Calculated properties

Na₄Np₃TcN₈ (sodium neptunium technetium nitride) (space group R3̄m) by HSE => calculated energy gap 0.64 eV
Na₂PtCl₂F₄ (space group C2/m) by HSE => calculated energy gap 3.68 eV
BaCa₂MoN₄ (barium calcium molybdenum nitride) (space group Pbca) by HSE => calculated energy gap 3.41 eV
intermetallic ScZr₄Ru₅ (space group P4/mmm) by r²SCAN => calculated energy gap 0.00 eV